amorphous InGaZnO4, Zn atom (neighbours O at 1.96, 1.96, 2.08 and 2.20 Å; H at 1.75 Å; nearest metal Ga at 2.84 Å; 1.75 Å from the defect) at an O vacancy holding two H (charge +1; as two H on metals; the missing O was bonded to 1 Ga and 2 Zn; nearest metals Zn at 1.7 Å, Zn at 2.6 Å, Ga at 3.5 Å, Zn at 3.5 Å and Zn at 3.5 Å) by DFT-r2SCAN (remark: a learned potential made the glass; the isotropic part lacks core polarization; this form is never the stable one in HSE06) → isotropic ⁶⁷Zn hyperfine coupling 30.7 MHz, principal ⁶⁷Zn hyperfine value (smallest in size) 17.2 MHz, principal ⁶⁷Zn hyperfine value (middle in size) 28.7 MHz, principal ⁶⁷Zn hyperfine value (largest in size) 46.1 MHz
the gas-phase dissociative electron attachment e⁻ + As(OMe) → As + OCH3⁻ by PBE0-D3(BJ)//ωB97X-D3(BJ) (remark: not checked against measurements) → thermochemical threshold energy at 0 K 1.25 eV
cubic diindium trioxide, Ge substitutional on In neighboring a N substitutional on O (Ge(In)–N(O)), charge +1, spin 1/2, on the In site with 6 O at a mean 2.18 Å, about C1 symmetry, nucleus: O with 4 In at 2.14 to 2.23 Å, 2.85 Å from the atom with the most spin by DD-PBE0 on HSE06 geometries (remark: this charge is never the stable one) → isotropic ¹⁷O hyperfine coupling a -10.1 MHz, axial ¹⁷O hyperfine coupling b (A∥ = a + 2b) -6.81 MHz, quadrupole coupling eQVzz/h of ¹⁷O 1.13 MHz, net spin on the atom (in its Voronoi cell) 0.037 electrons
hydroxylated monoclinic HfO2(-111), with 2.3 terminal OH and 2.3 bridging OH per nm², surface Hf atom (bonded to 6 O, and to F of the adsorbate; 1.6 Å below the adsorbate-free surface's top heavy atom) beside reacted CF2 (split into CHF (with H from the slab, on O) and F (on Hf)), coverage 0.76 per nm² by r²SCAN ΔSCF on r²SCAN+rVV10 geometries (remark: its lab check passed, but had no case like this; other products may be lower; less sure for a transition metal in a compound) → core-level Hf 4f7/2 binding-energy shift (relative to the substrate's own line) 0.21 eV, initial-state part of the Hf 4f7/2 shift (relative to the substrate's own line) 0.01 eV, final-state (screening) part of the Hf 4f7/2 shift (relative to the substrate's own line) 0.20 eV
bare Si(001)-2×1 surface, reaction SiH4(g) → SiH3* + H* (dissociative adsorption; SiH3 goes to the C atom and H to the Si atom) at the two atoms of one dimer (bare Si and bare C), in-plane supercell area 2.36 nm² by r²SCAN+rVV10 → Si-C distance at the transition state (a bond that the reaction forms) 2.66 Å, H-Si distance at the transition state (a bond that the reaction forms) 1.69 Å, Si-H distance at the transition state (a bond that the reaction breaks) 1.60 Å, lower bound on the transition state's imaginary frequency 146 cm-1
interstitial O in a TiN(111)/m-HfO2(001)/TiN(111) stack, separation of 1.3 Å from the electrode's top atomic plane facing interface 2, areal concentration 6.3×10¹³ cm⁻² by DFT-r2SCAN (remark: one site in one model; not checked against measurements) → formation energy at the electrode's Fermi level (against O2 molecules) -5.69 eV
Sr2Cu2O5 (space group Pbam), r2SCAN-relaxed structure, c < a < b by DFT-r2SCAN (remark: it has a gap, or nearly one, in some functional, so may be no metal) → ballistic conductance per area (across the (001) plane) 0.199 ×10¹⁵ S/m², ballistic conductance per area (across the (100) plane) 0.101 ×10¹⁵ S/m², ballistic conductance per area (across the (010) plane) 0.0773 ×10¹⁵ S/m², ballistic conductance per area (across the (110) plane) 0.101 ×10¹⁵ S/m², ballistic conductance per area (across the (101) plane) 0.179 ×10¹⁵ S/m², ballistic conductance per area (across the (011) plane) 0.190 ×10¹⁵ S/m²
an extra Cu atom in amorphous SiO2, charge -1, Fermi level at mid-gap, mean over cells' lowest sites by HSE06 on r²SCAN geometries (remark: not checked against measurements; a learned potential made the glass) → solution energy (against a free Cu atom) 1.42 eV
amorphous InZnO_x (In/Zn = 1/2), O atom (bonded to 2 In and 1 Zn at 1.89 to 2.11 Å), pristine, quenched model 1 by DFT-r2SCAN (remark: such values missed their lab check; a learned potential made the glass) → quadrupole coupling C_Q of ¹⁷O 4.82 MHz, field-gradient asymmetry η 0.12
gas-phase dissociation MoCp(allyl)(CO)2 → Mo(allyl)(CO)2 + Cp by B2GP-PLYP-D3(BJ)//ωB97X-D3(BJ) (remark: not checked against measurements; a ground state's spin is unsure) → bond dissociation energy at 0 K 5.18 eV
gaseous SnMe2(NMe2), name: (dimethylamido)dimethyltin by ωB97X-D3(BJ) → zero-point energy 4.183 eV
elemental silicon, substitutional Sn neighboring interstitial H (Sn(Si)–H(i)), total spin moment of 1 μB in the 0 charge state and 0 μB in the -1 charge state by DD-r²SCAN (remark: one charge is never the lowest (negative U)) → transition level above valence band (0/-1) 0.58 eV, transition level below conduction band (0/-1) 0.56 eV
Hf substituting for In, with H added, near the a-HfO2/a-In2O3 interface, within non-crystalline In2O3, 3.0 Å from interface no. 1 by DFT-HSE06 (remark: one site in one model) → net spin moment (charge state +2) 0.00 μB
gaseous Fe(PF3)3⁻, quartet, anion of: tris(trifluorophosphine)iron by ωB97X-D3(BJ) (remark: a ground state's spin is unsure) → Fe-P distance (center to ligand) 2.074 Å, P-Fe-P angle 98 degrees
isolated neutral Be–Ca diatomic system, lowest state found, impact parameter b = 0, vs. E_cm by scalar-relativistic CCSD(T) (remark: not checked against measurements) → distance of closest approach (at 30 eV) 0.993 Å, distance of closest approach (at 100 eV) 0.706 Å, distance of closest approach (at 300 eV) 0.4611 Å, distance of closest approach (at 1000 eV) 0.2797 Å, distance of closest approach (at 3000 eV) 0.1559 Å
HfO2 (amorphous) on MoS2 (monolayer), Hf atom (bonded to 6 O at 1.96 to 2.34 Å; 2.2 Å into the amorphous HfO2 from the interface) in a stack by r²SCAN ΔSCF on HSE06+D3(BJ) geometries (remark: atoms' shifts narrowly missed their lab check; one small model of the interface; the frozen core made Hf's shifts 21% too large in test molecules) → core-level Hf 4f binding-energy shift (relative to the mean line inside the amorphous HfO2) -0.24 eV
gaseous isobutene, C atom (bonded to 3 H and C; one of 2 alike), free molecule by r²SCAN on r²SCAN+rVV10 geometries → Bader charge of C (ground state) 0.00 e, Bader charge of C (with the core hole, counting its charge) -1.13 e
Si dangling bond with two N and one O back bonds near the Si(001)/Si4O5N2 interface, 1.9 Å into the amorphous Si4O5N2 from interface 1, total charge 0, reaction: Si• + HCl → Si-Cl + H by DFT-r2SCAN (remark: one path at one site in one model; an end point may not be fully relaxed; not checked against measurements) → forward barrier 0.85 eV, reverse barrier 0.50 eV, reaction energy (final less initial state) 0.35 eV
gaseous CoH(CO)2, name: dicarbonylhydridocobalt by CCSD(T)//ωB97X-D3(BJ) (remark: not checked against measurements; spin-contaminated) → adiabatic electron affinity 1.49 eV, anion vertical detachment energy 2.24 eV
bare NiAl(110), C atom (bonded to 3 H and C) of intact adsorbed BuSH, coverage 1.08 per nm² by RPBE ΔSCF on r²SCAN+rVV10 geometries (remark: its lab check passed, but had no case like this; the hole is probably overscreened in this small cell) → core-level C 1s binding energy (from the Fermi level, calibrated to one measured line) 285.07 eV
gaseous SiCl3(NCO)⁺, doublet, cation of: trichloro(isocyanato)silane by ωB97X-D3(BJ) → shortest Si-Cl distance (center to ligand) 1.972 Å, longest Si-Cl distance (center to ligand) 2.033 Å, Si-N distance 1.776 Å, smallest Cl-Si-Cl angle 114 degrees, largest Cl-Si-Cl angle 116 degrees, smallest Cl-Si-N angle 87 degrees
single Na atom inserted into an amorphous SiCN:H network with 39 at.% H, averaged over cells with only the lowest-energy site of each counted by HSE06 on r²SCAN geometries (remark: not checked against measurements; the glass is a bond-switching model; charge or spin leaves the guest in some cells) → transition level above valence band (+1/0) 3.50 eV
amorphous 2:1:1 indium-gallium-zinc oxide, O atom (bonded to 1 In, 1 Ga and 1 Zn; 1.64 Å from the defect) at interstitial H (charge +1; as a hydroxyl; nearest metals Ga at 2.4 Å, In at 2.5 Å, Zn at 2.6 Å, In at 2.6 Å and Zn at 3.0 Å) by DFT-r2SCAN (remark: not checked against measurements; a learned potential made the glass; without the cell's charged background, about 0.2 eV higher per unit of positive charge; with the core hole its sign may differ) → initial-state O 1s binding-energy shift (relative to its element's mean in the defect-free film) 0.16 eV, initial-state O 1s binding-energy shift (relative to the same atom without the defect) 0.27 eV
CaPtP (space group Pmc21), r2SCAN-optimized geometry with lattice parameters a < c < b by DFT-r2SCAN (remark: its Fermi surface is small, so slight doping could change this greatly; it has a gap, or nearly one, in some functional, so may be no metal) → product ρλ of resistivity and mean free path (constant mean free path, along a) 323 ×10⁻¹⁶ Ω m², product ρλ of resistivity and mean free path (constant mean free path, along b) 340 ×10⁻¹⁶ Ω m², product ρλ of resistivity and mean free path (constant mean free path, along c) 658 ×10⁻¹⁶ Ω m², product ρλ of resistivity and mean free path (constant mean free path, from the conductivity's mean over directions) 397 ×10⁻¹⁶ Ω m²